{"compound": "monoclinic HfO2", "system": "La on the Hf site next to C on the O site, O site with Hf coordination number 4 and average bond distance 2.20 Å, supercell moment 1 μB for charge 0, 0 μB for charge -1", "method": "hybrid DFT (HSE06)", "remark": "such energies were too low in their lab check", "vertical emission energy if radiative (electron capture at charge 0) [eV]": 1.36, "vertical photoionization energy (electron release from charge -1) [eV]": 3.63}
{"compound": "alpha-Al2O3", "space_group": "R-3c", "system": "Ta on Al's site, net spin 1 μB at charge -3 and 0 μB at charge -4, in a metastable form at charge -3", "method": "HISS", "remark": "one charge is never the lowest (negative U); an unsure charge correction; such values missed their lab check", "vertical emission energy if radiative (electron capture at charge -3) [eV]": 0.47, "vertical photoionization energy (electron release from charge -4) [eV]": 2.92, "vertical emission energy if radiative (hole capture at charge -4) [eV]": 6.53, "vertical photoionization energy (hole release from charge -3) [eV]": 8.98}
{"compound": "wurtzite GaN", "space_group": "P63mc", "system": "Ge on Ga's site next to Li on Ga's site, net spin 1 μB at charge 0 and 0 μB at charge -1", "method": "hybrid DFT (HSE06)", "remark": "such energies were too low in their lab check", "vertical emission energy if radiative (electron capture at charge 0) [eV]": 1.60, "vertical photoionization energy (electron release from charge -1) [eV]": 3.00, "vertical emission energy if radiative (hole capture at charge -1) [eV]": 0.22, "vertical photoionization energy (hole release from charge 0) [eV]": 1.61}
{"compound": "HfZrO4", "space_group": "Pc", "system": "Fe on the Hf site, net spin moment: 5 μB for charge -1, 4 μB for charge -2", "method": "hybrid DFT (HSE06)", "remark": "such energies were too low in their lab check", "vertical emission energy if radiative (electron capture at charge -1) [eV]": 1.27, "vertical photoionization energy (electron release from charge -2) [eV]": 3.23}
{"compound": "β-Ga2O3", "space_group": "C2/m", "system": "Na on the Ga site, Ga site with O coordination number 6 and average bond distance 2.00 Å, supercell moment 2 μB for charge +2, 1 μB for charge +1", "method": "DFT (r2SCAN)", "remark": "one charge would lose its carrier to a band; such energies were too low in their lab check", "vertical emission energy if radiative (electron capture at charge +2) [eV]": 2.43}
{"compound": "low quartz (SiO2)", "system": "S on the O site next to F on the O site, spin-polarized, total moment 1 μB at charge state 0 and 0 μB at charge state -1, not the lowest-energy structure but a metastable one at charge state -1", "method": "HISS", "remark": "one charge is never the lowest (negative U); such values missed their lab check", "vertical emission energy if radiative (electron capture at charge 0) [eV]": 0.65, "vertical photoionization energy (electron release from charge -1) [eV]": 5.25, "vertical emission energy if radiative (hole capture at charge -1) [eV]": 3.73, "vertical photoionization energy (hole release from charge 0) [eV]": 8.33}
{"compound": "C", "space_group": "Fd-3m", "system": "Cl on C's site, net spin 3 μB at charge 0 and 2 μB at charge -1", "method": "hybrid DFT (HSE06)", "remark": "the spin is unsure; such energies were too low in their lab check", "vertical emission energy if radiative (electron capture at charge 0) [eV]": 0.86, "vertical photoionization energy (electron release from charge -1) [eV]": 1.77, "vertical emission energy if radiative (hole capture at charge -1) [eV]": 3.53, "vertical photoionization energy (hole release from charge 0) [eV]": 4.43}
{"compound": "baddeleyite (ZrO2)", "system": "N on the O site, O site, CN = 3 (Zr), d_avg = 2.09 Å, M = 1 μB (q = +2), 0 μB (q = +1), metastable at q = +1", "method": "HISS", "remark": "it has rearranged away from the named sites; one charge is never the lowest (negative U); such values missed their lab check", "vertical emission energy if radiative (electron capture at charge +2) [eV]": 1.96, "vertical photoionization energy (electron release from charge +1) [eV]": 5.14}